Zr3SeTe5 (P3m1), neutral Te vacancy (site 5 of 5), 36-atom cell by HSE06+D3(BJ) -> N(E) within ~0.4 eV of EF 0.290 states/eV per atom
Ta2Nb5, (0001) film, about 13 Å thick ({111} on the underlying cubic axes) by DFT-HSE06 -> work function Φ 3.84 eV